First-principles data

Compound  Symmetry  Functional  Remark  Result
monoclinic Rb2CaZn2S4  C2/m  r²SCAN  -  G_Hill 20.16 GPa; Young's modulus (Voigt–Reuss–Hill average) 50.21 GPa; ν_VRH 0.245; vL (polycrystal) 4.159 km/s; transverse acoustic velocity vT in polycrystalline form 2.416 km/s; θD^el 272.6 K
tetragonal Pt4NiAu  P4/mmm  EAM (force field)  -  G_Hill 47.28 GPa; Young's modulus (Voigt–Reuss–Hill average) 132.2 GPa; single-crystal elastic constant C11 337.1 GPa; single-crystal elastic constant C12 182.7 GPa; single-crystal elastic constant C13 194.6 GPa; single-crystal elastic constant C33 211.4 GPa
monoclinic ZnCd4Se2S3  C2  Stillinger-Weber (force field)  -  G_Hill 37.05 GPa; Young's modulus (Voigt–Reuss–Hill average) 92.75 GPa; highest Gamma-point phonon wavenumber of the calculated cell 420.3 cm⁻¹; formation energy referenced to the I-4 phases of ZnCd4Se5 and ZnCd4S5 4.416 meV atom⁻¹; ν_VRH 0.252; vL (polycrystal) 4.668 km/s
monoclinic Ti3MoN2  C2/m  PET-MAD-S 1.6 (machine-learned potential)  -  G_Hill 97.72 GPa; Young's modulus (Voigt–Reuss–Hill average) 253.6 GPa; ν_VRH 0.298; vL (polycrystal) 7.503 km/s; transverse acoustic velocity vT in polycrystalline form 4.026 km/s; θD^el 580.1 K
hexagonal YPt2Ga  P6_3/mmc  SevenNet-l3i5 (machine-learned potential)  -  G_Hill 29.00 GPa; Young's modulus (Voigt–Reuss–Hill average) 80.57 GPa; single-crystal elastic constant C11 164.2 GPa; single-crystal elastic constant C12 127.1 GPa; single-crystal elastic constant C13 89.38 GPa; single-crystal elastic constant C33 157.5 GPa
trigonal RbLiSnCl6  P312  SevenNet-l3i5+D3(BJ) (machine-learned potential)  -  G_Hill 7.07 GPa; Young's modulus (Voigt–Reuss–Hill average) 18.51 GPa; single-crystal elastic constant C11 31.31 GPa; single-crystal elastic constant C12 13.50 GPa; single-crystal elastic constant C13 12.20 GPa; single-crystal elastic constant C33 16.46 GPa
rock-salt LuSe  Fm-3m  PET-MAD-S 1.6 (machine-learned potential)  -  G_Hill 33.00 GPa; Young's modulus (Voigt–Reuss–Hill average) 87.82 GPa; single-crystal elastic constant C11 213.2 GPa; single-crystal elastic constant C12 23.12 GPa; single-crystal elastic constant C44 13.16 GPa; ν_VRH 0.331
orthorhombic B7N4P3  Imm2  SevenNet-l3i5+D3(BJ) (machine-learned potential)  doubtful: it relaxed to a cell whose proportions differ from the given one's by over 8%  G_Hill 167.3 GPa; Young's modulus (Voigt–Reuss–Hill average) 411.9 GPa; ν_VRH 0.231; empirical-model Hv 25.26 GPa
tetragonal AgCu5  P4/mmm  EAM (force field)  -  G_Hill 28.55 GPa; Young's modulus (Voigt–Reuss–Hill average) 78.78 GPa; single-crystal elastic constant C11 139.9 GPa; single-crystal elastic constant C12 69.47 GPa; single-crystal elastic constant C13 113.8 GPa; single-crystal elastic constant C33 164.6 GPa
tetragonal ScAlN2  P-4m2  HSE  -  G_Hill 66.31 GPa; Young's modulus (Voigt–Reuss–Hill average) 176.7 GPa; formation energy referenced to the F-43m phases of AlN and ScN 111.4 meV atom⁻¹; ν_VRH 0.332; vL (polycrystal) 8.850 km/s; transverse acoustic velocity vT in polycrystalline form 4.438 km/s
tetragonal Ca2Pd2Bi  P4/mbm  PET-MAD-S 1.6 (machine-learned potential)  doubtful: it relaxed to a cell whose proportions differ from the given one's by over 8%  G_Hill 21.92 GPa; Young's modulus (Voigt–Reuss–Hill average) 58.56 GPa; single-crystal elastic constant C11 90.14 GPa; single-crystal elastic constant C12 46.91 GPa; single-crystal elastic constant C13 49.33 GPa; single-crystal elastic constant C33 68.01 GPa
tetragonal Zr4WGe3  I4/mcm  PET-OMat-S (machine-learned potential)  -  G_Hill 61.57 GPa; Young's modulus (Voigt–Reuss–Hill average) 161.2 GPa; single-crystal elastic constant C11 251.7 GPa; single-crystal elastic constant C12 102.0 GPa; single-crystal elastic constant C13 71.51 GPa; single-crystal elastic constant C33 271.7 GPa
Fe2Co3Ni4  C2/m  SevenNet-l3i5 (machine-learned potential)  doubtful: it relaxed to a cell whose proportions differ from the given one's by over 8%  G_Hill 76.77 GPa; Young's modulus (Voigt–Reuss–Hill average) 199.6 GPa; ν_VRH 0.300; vL (polycrystal) 5.479 km/s; transverse acoustic velocity vT in polycrystalline form 2.931 km/s; θD^el 440.9 K
orthorhombic Pt5PdGe2Si  Amm2  GGA-PBEsol  -  G_Hill 49.94 GPa; Young's modulus (Voigt–Reuss–Hill average) 139.2 GPa; ν_VRH 0.394; vL (polycrystal) 4.268 km/s; transverse acoustic velocity vT in polycrystalline form 1.788 km/s; θD^el 245.1 K
WCr3Al2C2  P3m1  PET-OMat-S (machine-learned potential)  -  G_Hill 111.3 GPa; Young's modulus (Voigt–Reuss–Hill average) 276.1 GPa; single-crystal elastic constant C11 325.7 GPa; single-crystal elastic constant C12 83.75 GPa; single-crystal elastic constant C13 116.1 GPa; single-crystal elastic constant C33 313.5 GPa
TaWMo2P4  P3m1  PET-OMat-S (machine-learned potential)  -  G_Hill 138.3 GPa; Young's modulus (Voigt–Reuss–Hill average) 340.6 GPa; single-crystal elastic constant C11 325.7 GPa; single-crystal elastic constant C12 113.6 GPa; single-crystal elastic constant C13 143.8 GPa; single-crystal elastic constant C33 497.3 GPa
Ti2NbCo4Ge4  Immm  MACE-MPA-0 (machine-learned potential)  -  G_Hill 80.99 GPa; Young's modulus (Voigt–Reuss–Hill average) 211.9 GPa; highest Gamma-point phonon wavenumber of the calculated cell 325.6 cm⁻¹; formation energy referenced to the Immm phases of Ti3Co4Ge4 and Nb3Co4Ge4 -1.464 meV atom⁻¹; ν_VRH 0.308; vL (polycrystal) 6.122 km/s
Sr3CaS4  Cmmm  r²SCAN  -  G_Hill 36.57 GPa; Young's modulus (Voigt–Reuss–Hill average) 89.60 GPa; ν_VRH 0.225; vL (polycrystal) 5.529 km/s; transverse acoustic velocity vT in polycrystalline form 3.294 km/s; θD^el 363.9 K
Y6Rh5Pd  Cmmm  PET-OMat-S (machine-learned potential)  -  G_Hill 37.60 GPa; Young's modulus (Voigt–Reuss–Hill average) 100.5 GPa; ν_VRH 0.337; vL (polycrystal) 4.422 km/s; transverse acoustic velocity vT in polycrystalline form 2.194 km/s; θD^el 268.1 K
monoclinic SiC3N4  Pm  PET-MAD-S 1.6 (machine-learned potential)  -  G_Hill 211.4 GPa; Young's modulus (Voigt–Reuss–Hill average) 500.9 GPa; highest Gamma-point phonon wavenumber of the calculated cell 1242 cm⁻¹; formation energy referenced to the Pnnm phases of CN and SiN 204.8 meV atom⁻¹; ν_VRH 0.185; vL (polycrystal) 12.75 km/s
monoclinic Zr5Ti3Se8  Cm  PET-MAD-S 1.6 (machine-learned potential)  -  G_Hill 60.27 GPa; Young's modulus (Voigt–Reuss–Hill average) 150.7 GPa; highest Gamma-point phonon wavenumber of the calculated cell 258.6 cm⁻¹; ν_VRH 0.250; vL (polycrystal) 5.272 km/s; transverse acoustic velocity vT in polycrystalline form 3.044 km/s
monoclinic Ga4SeSTe4  Cm  PET-OMat-S (machine-learned potential)  -  G_Hill 15.71 GPa; Young's modulus (Voigt–Reuss–Hill average) 37.71 GPa; highest Gamma-point phonon wavenumber of the calculated cell 347.4 cm⁻¹; formation energy referenced to the Imm2 phases of Ga2SeTe2 and Ga2STe2 0.342 meV atom⁻¹; ν_VRH 0.200; vL (polycrystal) 2.933 km/s
KSrRhH6  F-43m  GGA-PBEsol  -  G_Hill 20.11 GPa; Young's modulus (Voigt–Reuss–Hill average) 50.77 GPa; single-crystal elastic constant C11 64.56 GPa; single-crystal elastic constant C12 21.14 GPa; single-crystal elastic constant C44 19.11 GPa
triclinic Mg2Cd4Te3Se3  P1  PET-OMat-S (machine-learned potential)  -  G_Hill 14.16 GPa; Young's modulus (Voigt–Reuss–Hill average) 37.89 GPa; highest Gamma-point phonon wavenumber of the calculated cell 271.1 cm⁻¹; formation energy referenced to the Cc phases of MgCd2Te3 and MgCd2Se3 9.139 meV atom⁻¹; ν_VRH 0.338; vL (polycrystal) 3.466 km/s
trigonal Ag5Cu  P-3m1  EAM (force field)  -  G_Hill 33.02 GPa; Young's modulus (Voigt–Reuss–Hill average) 90.00 GPa; single-crystal elastic constant C11 168.3 GPa; single-crystal elastic constant C12 87.35 GPa; single-crystal elastic constant C13 75.34 GPa; single-crystal elastic constant C33 172.2 GPa
NaAg3ZrSe2S2  Cmm2  MACE-MPA-0 (machine-learned potential)  -  G_Hill 12.14 GPa; Young's modulus (Voigt–Reuss–Hill average) 32.24 GPa; highest Gamma-point phonon wavenumber of the calculated cell 340.7 cm⁻¹; formation energy referenced to the P-43m phases of NaAg3ZrSe4 and NaAg3ZrS4 -1.665 meV atom⁻¹; ν_VRH 0.328; vL (polycrystal) 3.259 km/s
hexagonal Nb2CoAl3  P6_3/mmc  SevenNet-l3i5 (machine-learned potential)  -  G_Hill 78.01 GPa; Young's modulus (Voigt–Reuss–Hill average) 201.1 GPa; single-crystal elastic constant C11 253.8 GPa; single-crystal elastic constant C12 108.2 GPa; single-crystal elastic constant C13 99.49 GPa; single-crystal elastic constant C33 312.2 GPa
hexagonal MgIn2As2  P6_3/mmc  PET-OMat-S (machine-learned potential)  -  G_Hill 20.19 GPa; Young's modulus (Voigt–Reuss–Hill average) 52.80 GPa; single-crystal elastic constant C11 76.05 GPa; single-crystal elastic constant C12 27.26 GPa; single-crystal elastic constant C13 29.79 GPa; single-crystal elastic constant C33 87.04 GPa
tetragonal ZrPd2Al5  I4/mmm  EAM (force field)  doubtful: it relaxed to a cell whose proportions differ from the given one's by over 8%  G_Hill 24.10 GPa; Young's modulus (Voigt–Reuss–Hill average) 66.60 GPa; single-crystal elastic constant C11 125.9 GPa; single-crystal elastic constant C12 94.19 GPa; single-crystal elastic constant C13 81.14 GPa; single-crystal elastic constant C33 98.42 GPa
orthorhombic MnCo3B2  Fmm2  MACE-MPA-0 (machine-learned potential)  -  G_Hill 121.5 GPa; Young's modulus (Voigt–Reuss–Hill average) 300.8 GPa; ν_VRH 0.238; vL (polycrystal) 6.613 km/s; transverse acoustic velocity vT in polycrystalline form 3.878 km/s; θD^el 622.9 K
triclinic MgBeSi2AsP3  P1  PET-OMAD-S (machine-learned potential)  -  G_Hill 41.58 GPa; Young's modulus (Voigt–Reuss–Hill average) 106.3 GPa; highest Gamma-point phonon wavenumber of the calculated cell 531.5 cm⁻¹; formation energy referenced to the I-4 phases of MgBeSi2As4 and MgBeSi2P4 1.669 meV atom⁻¹; ν_VRH 0.279; vL (polycrystal) 6.968 km/s
Y2Sc4InGaC2  I4/mmm  vdW-DF2  doubtful: differences from other cells or methods may come from unequal k-meshes, smearings or other settings  G_Hill 64.84 GPa; Young's modulus (Voigt–Reuss–Hill average) 154.5 GPa